Computed values

We ran DD-RSH-CAM on a N_Se center in cristobalite-like germanium diselenide (I-42d) and found that its d_min(N–Se), q = +2 is 1.80 Å, its N displacement from the ideal lattice site, charge state +2 is 1.05 Å, its d_min(N–Ge), q = +1 is 1.86 Å, its N displacement from the ideal lattice site, charge state +1 is 1.02 Å, its d_min(N–Ge), q = 0 is 1.85 Å and its N displacement from the ideal lattice site, charge state 0 is 0.70 Å.